Computed values

MgRuRhSi (F-43m), Ge_{Si}, 1/8 substitution by PBEsol => average DOS within approximately ±0.4 eV of the Fermi level 0.390 states/eV per atom
BaPdN (P42/mmc), Cl_{N}, 1/8 substitution by r²SCAN => average DOS within approximately ±0.4 eV of the Fermi level 0.446 states/eV per atom
Ti4AuN3 (P63/mmc), Cl_{N} (site 1 of 2), x_Cl = 16.7% by r²SCAN+SOC => average DOS within approximately ±0.4 eV of the Fermi level 0.551 states/eV per atom
In6N2P3Sb (Pm), S_{P} (site 2 of 3), 1/6 substitution by r²SCAN => average DOS within approximately ±0.4 eV of the Fermi level 0.143 states/eV per atom
Ni (Fm-3m), Sb substituting for Ni, 1 in 27 by LDA => average DOS within approximately ±0.4 eV of the Fermi level 1.503 states/eV per atom, spin polarisation near the Fermi level -50.46 %, highest spin magnetic moment among all atomic sites 0.622 μB
Nb3VRu4 (P4/mmm), neutral V vacancy, 32-atom cell by r²SCAN => average DOS within approximately ±0.4 eV of the Fermi level 0.848 states/eV per atom
Si5C (P2/m), V_{Si}[0] (site 3 of 5), 24-atom supercell by HSE06 => average DOS within approximately ±0.4 eV of the Fermi level 0.129 states/eV per atom
BaCa6Mg2 (P4/mmm), Xe_{i}[0], 36-atom supercell by optPBE-vdW => average DOS within approximately ±0.4 eV of the Fermi level 1.219 states/eV per atom
ScNbCo4 (F-43m), Pt substituting for Co, 1 in 16 by r²SCAN+rVV10 => average DOS within approximately ±0.4 eV of the Fermi level 1.199 states/eV per atom
PtAg2Cu3 (Pmmm), Li_{Ag}, 1/12 substitution by PBEsol => average DOS within approximately ±0.4 eV of the Fermi level 0.354 states/eV per atom
Sc4Rh2CoZn (R-3m), Cu_{Rh}, 1/8 substitution by r²SCAN+rVV10 => average DOS within approximately ±0.4 eV of the Fermi level 0.507 states/eV per atom
V2CoNiSi2 (R-3m), neutral Si-on-Ni antisite, 24-atom cell by r²SCAN => average DOS within approximately ±0.4 eV of the Fermi level 0.629 states/eV per atom, spin polarisation near the Fermi level 6.64 %, total spin moment m_s of the cell 6.125 μB, highest spin magnetic moment among all atomic sites 1.144 μB
Y2PdAg (P4/mmm), Y_{i}[0], 32-atom supercell by HSE06 => average DOS within approximately ±0.4 eV of the Fermi level 0.554 states/eV per atom
TaWS2Se2 (R3m), As_{S} (next to 3 W), x_As = 12.5% by HSE06+D3(BJ) (remark: doubtful: the cells may differ in a second way, such as a distortion that only some of them made, so their differences needn't come from the stated change) => average DOS within approximately ±0.4 eV of the Fermi level 0.353 states/eV per atom
Ca2Pt2In (C2/c), Ni substituting for Pt, 8.33% Ni by r²SCAN => average DOS within approximately ±0.4 eV of the Fermi level 0.372 states/eV per atom
Zr2PdSi2 (Immm) by r²SCAN+SOC => average DOS within approximately ±0.4 eV of the Fermi level 0.559 states/eV per atom
Ta4NbMo3 (Pmmm) by r²SCAN => average DOS within approximately ±0.4 eV of the Fermi level 0.920 states/eV per atom
SrRuIr2Ga4 (R-3m), Cu_{Ru}, 1/4 substitution by PBEsol => average DOS within approximately ±0.4 eV of the Fermi level 0.402 states/eV per atom
Ti4TlIn3Sn4 (Cm) by r²SCAN => average DOS within approximately ±0.4 eV of the Fermi level 0.536 states/eV per atom
Mg2RhIn3 (Pmma) by PBEsol => average DOS within approximately ±0.4 eV of the Fermi level 0.341 states/eV per atom
TiSnTaS6 (Cm), neutral S vacancy (next to 2 Sn and 1 Ti), 27-atom cell by r²SCAN => average DOS within approximately ±0.4 eV of the Fermi level 0.273 states/eV per atom
Nb5Ir4Zn (P4/mmm) by r²SCAN+SOC => average DOS within approximately ±0.4 eV of the Fermi level 0.781 states/eV per atom
SrAg6Zn6 (C2/m) by PBEsol => average DOS within approximately ±0.4 eV of the Fermi level 0.327 states/eV per atom
Mg3WPt12 (P4/mmm), V_{Pt}[0] (site 5 of 5), 32-atom supercell by optB86b-vdW => average DOS within approximately ±0.4 eV of the Fermi level 0.693 states/eV per atom